Simulation summary

At the ωB97M-V/SMD//B3LYP-D4 level, the third transition state in the aqueous cleavage of the Si-N bond of Si(CH3)(NH2)2-NHSiH3 (a cluster model of SiCN) by H3PO4 (3 further explicit waters, etchant at 1 mol/L, associative path; at this point: 2 H transfers) shows a Wiberg bond index (WBI) for the Si-N bond to the departing group of 0.64, a net atomic charge of the silicon centre from intrinsic atomic orbitals of 1.68 e and an intrinsic atomic orbital (IAO) charge of the departing nitrogen of -1.04 e. According to HSE06 hybrid DFT, the Moᵢ defect in Al7 N8 Sc1 [Cm] (an ordered alloy) has a d_min(Mo–N), q = +5 of 1.80 Å, a d_min(Mo–N), q = +4 of 1.79 Å, a d_min(Mo–N), q = +3 of 2.11 Å, a d_min(Mo–N), q = +2 of 2.14 Å, a d_min(Mo–N), q = +1 of 2.26 Å and a d_min(Mo–N), q = 0 of 2.20 Å. According to transition-state theory on r²SCAN+rVV10, the reaction O-H* + Mo(NtBu)2(NMe2)2 → O-Mo(NtBu)2(NMe2)* + HNMe2 (Mo(NtBu)2(NMe2)2 = bis(tert-butylimido)bis(dimethylamido)molybdenum) at a full inhibitor layer of (dimethylamino)trimethylsilane (bound by SiMe3(NMe2) + H* → SiC3H9* + C2H7N; 2.7 per nm²), less one molecule per cell, on amorphous Al2O3 with 7.2 OH per nm² (1.11 nm² cell, gas at 10 Pa) (remark: not checked against measurements; a surface atom is drawn up, over an unknown barrier; from a constrained structure, not a true saddle; one patch of a glass that a learned potential made; the slab has a lower form; the true top may be higher; with estimated vibrations) has a lg(k_rev/s⁻¹), T = 250 °C of 8.0. At the r2SCAN meta-GGA level, wurtzite Al₀.₇₅Sc₀.₂₅N doped with 8.33% B on the cation sites ((0001) film at +3% biaxial strain, one quasi-random Al32Sc12B4N48 cell) (remark: not checked against measurements) shows a unit-cell parameter a of 3.306 Å and a c-axis length of 4.809 Å. According to r²SCAN+rVV10//rev-vdW-DF2, the reaction Ir(acac)3* → Ir(CH3C(O)CC(CH3)O)(acac)2* + H* on Ir(111) precovered with 3.7 NH per nm² (1.61 nm² cell, acac: acetylacetonate) (remark: the same calculation in rev-vdW-DF2 missed its lab check on clean surfaces' barriers; the layer rearranges into a higher form than its reference, and a lower one may exist; the search may have missed a lower arrangement of the layer; any barrier to entering the layer is left out) has a transition-state energy relative to the gas-phase reactant of -1.44 eV. At the ωB97M-V/SMD//B3LYP-D4 level, W–O bond cleavage in WO₂(OH)-OWO₂OH (WO₃ cluster model) by HO₂⁻ in aqueous solution with the anion's O–O bond left intact (3 further explicit waters, etchant at 1 mol/L, a path on which the metal first binds the new group) (remark: this method missed its lab check; includes the metal's uptake of water; the metal may hold too few waters; forms with a further bridge, which can be much lower, were left out) shows a ΔG(separated reactants → reactant complex) at 25 °C of -82.9 kJ mol⁻¹, a free-energy difference at 25 °C (first intermediate, with the bond intact and a non-water entering group attached to the metal, minus separated reactants) of -84.0 kJ mol⁻¹, a Gibbs free energy change at 25 °C from the separated reactants to the second intermediate, with the bond intact and a new non-water ligand on the metal center of -78.0 kJ mol⁻¹ and a ΔG(separated reactants → product complex) at 25 °C of -57.2 kJ mol⁻¹. At the r2SCAN meta-GGA level, H at an interstitial site in amorphous InGaZnO₄ formed by cooling at 270 K/ps (charge -1, with H bonded to Ga at 1.67 Å, Ga at 1.81 Å, and 2.28 Å from the nearest O) (remark: a learned potential made the glass; this method's wavenumbers just missed their lab check) shows a harmonic ν_max of H of 1586 cm-1 and a Q_B(H) of -0.48 e. According to r²SCAN+rVV10 with HSE06 band edges, the C_Sb defect in zincblende GaSb (in the growth that favours it most, with chemical potentials relative to the elements of 0 eV for C and -0.42 eV for Sb) (remark: an unsure finite-size correction; not checked against measurements) has a formation energy in the -1 charge state with the Fermi level at the valence band maximum of 2.52 eV and a formation energy with the Fermi level at midgap of 2.08 eV. According to optB88-vdW//r²SCAN+rVV10, the reaction O-[C4H12NSi]* + TiCl4 → O-TiCl3* + [C4H12NSi]Cl at a full inhibitor layer of bis(dimethylamino)dimethylsilane (bound by SiMe2(NMe2)2 + H* → SiC4H12N* + C2H7N; 2.1 per nm²) on amorphous SiO₂ surface with an OH density of 4.1 nm⁻² (1.45 nm² cell) (remark: not checked against measurements; one patch of a glass that a learned potential made; the slab has a lower form) has a transition-state level, with the zero of energy at the separated reactants of 1.00 eV, a surface reaction barrier starting from the adsorbed state of 1.63 eV, a reaction energy before product desorption, relative to the separated reactants of 0.16 eV and a reaction energy from the separated reactants to the separated products of 0.18 eV. According to optB88-vdW//r²SCAN+rVV10, the reaction Mo(NtBu)2(NMe2)2 → Mo(NtBu)2(NMe2)* + NMe2* (Mo(NtBu)2(NMe2)2 = bis(tert-butylimido)bis(dimethylamido)molybdenum) at a full inhibitor layer of pyridine (bound by pyridine → C5H4N* + ½ H2; 4.7 per nm²), less one molecule per cell, on bare W(110) slab (1.48 nm² cell) (remark: not checked against measurements) has a reaction energy before product desorption, relative to the separated reactants of 0.70 eV. At the r2SCAN meta-GGA level, the As_Sn defect in rutile SnO₂ [P4₂/mnm] (charge +1) shows an off-center displacement of As of 0.00 Å. According to PBE0-D3(BJ)//ωB97X-D3(BJ), the gas-phase dissociative electron attachment e⁻ + Co(MeCp) → Co⁻ + MeCp (remark: not checked against measurements) has a thermochemical threshold at 0 K of 1.80 eV.